{"formula": "FeB-type hafnium monosilicide", "sg": "Pnma", "xc": "PET-OMAD-S (machine-learned potential)", "minimum optical phonon frequency ω_min at the Γ point (imaginary modes negative) [cm-1]": 109.2}